Simulation summary

Within HSE06 hybrid DFT, Hf on Y's site next to a vacancy of O in cubic Y2O3 (Ia-3) (charge 0, spin 1/2, on the Y site with 6 O at a mean 2.28 Å, about C1 symmetry, nucleus: Y with 5 O at 2.24 to 2.35 Å, with the most spin) (remark: hardly checked against measurements for such a metal; the orbital term is left out, and may be large; the isotropic part lacks core polarization) is found to have an isotropic part of the ⁸⁹Y hyperfine tensor of -25.6 MHz and an A_dip(⁸⁹Y) (A∥ = A_iso + 2A_dip) of -4.17 MHz.
The point defect Y_Zr in baddeleyite (O₂Zr) (charge +1, spin 1, about C1 symmetry, nucleus: Y with 7 O at 2.17 to 2.37 Å, part of the defect, 2.37 Å from the atom with the most spin) was studied in PBEsol on HSE06 geometries (remark: a lower, rearranged state exists; the isotropic part lacks core polarization), where its isotropic part of the ⁸⁹Y hyperfine tensor equals 2.19 MHz and its A_dip(⁸⁹Y) (A∥ = A_iso + 2A_dip) equals -0.21 MHz.
Within HSE06 hybrid DFT, Lu on Hf's site next to Y on Hf's site in monoclinic HfO2 (P21/c) (charge -1, spin 1/2, about C1 symmetry, nucleus: Y with 7 O at 2.17 to 2.34 Å, part of the defect, 2.34 Å from the atom with the most spin) (remark: this charge is never the stable one; the isotropic part lacks core polarization) is found to have an isotropic part of the ⁸⁹Y hyperfine tensor of 4.01 MHz and an A_dip(⁸⁹Y) (A∥ = A_iso + 2A_dip) of 0.15 MHz.